Simulation summary

According to r2SCAN+U, a neutral missing Mn atom in barium manganate(V) [R-3m, No. 166] (under manganese-rich conditions) has a defect formation energy of 8.14 eV.
According to DFT (r2SCAN), Ba4CeTiO8 [Cmmm, No. 65] has a volume per atom of 17.0 A^3/atom.
According to the study of a defect in HSE06 (with r2SCAN's lattice and size correction), Cr on Si's site in 2H-SiC [P63mc] has a donor ionisation energy E_C − E_D calculated with HSE06 of 3.16 eV, a defect acceptor charge transition level (CTL) relative to E_V from the HSE06 hybrid functional of 2.29 eV and a HSE06 trap depth of the deepest defect level, relative to the nearest band edge of 0.87 eV.
At the DFT (r2SCAN) level, the hexagonal nickel antimonide(10-10) surface (non-spin-polarized) shows a work function φ of 4.68 eV.